Formula  Symmetry  Case  Method  Result
GaAgAu4  #65  -  optB86b-vdW  density of states within about 0.2 eV of the Fermi energy 0.317 states/eV per atom
Al3Fe5  #65  +1.5% uniaxial strain parallel to [001]  DFT (LDA)  density of states within about 0.2 eV of the Fermi energy 0.928 states/eV per atom; near-E_F spin polarization -30.64 %; largest local spin magnetic moment μ_spin 1.952 μB; elastic strain energy 2.602 meV/atom; longitudinal stress in uniaxial tension (+) or compression (−) 5.031 GPa
IrCoLaAsP  #21  -  MS-PBEl  density of states within about 0.2 eV of the Fermi energy 0.489 states/eV per atom
AlB2-type YSi2  -  -2% uniaxial strain parallel to [0001]  DFT-PBEsol  density of states within about 0.2 eV of the Fermi energy 0.580 states/eV per atom; average Fermi velocity 6.837 10⁵ m/s; elastic strain energy 3.044 meV/atom; longitudinal stress in uniaxial tension (+) or compression (−) -2.576 GPa
PtTa2  #140  -  DFT-HSE06  density of states within about 0.2 eV of the Fermi energy 0.463 states/eV per atom
Ni2CoSi4  #166  -  SCAN+rVV10  density of states within about 0.2 eV of the Fermi energy 0.361 states/eV per atom
Al5Pd3  #47  -  DFT (LDA)  density of states within about 0.2 eV of the Fermi energy 0.289 states/eV per atom
Pd2SiGe2  #160  -  DFT-PBEsol  density of states within about 0.2 eV of the Fermi energy 0.380 states/eV per atom